DFT results

TiZrHfGeO8 (space group I-4, tetragonal) | DFT (r2SCAN) (remark: doubtful: it includes the strain energy of another functional's geometry) | enthalpy of mixing ΔH_mix from the I-4 end members HfZrGe2O8 and HfZrTi2O8: -7.443 meV atom⁻¹